C8H7N3O3S (P-1) by HSE → computed energy band gap 3.01 eV
Ba$_3$O$_9$Pu$_2$Zn (P$\bar{3}$m1, #164) by HSE → computed energy band gap 2.93 eV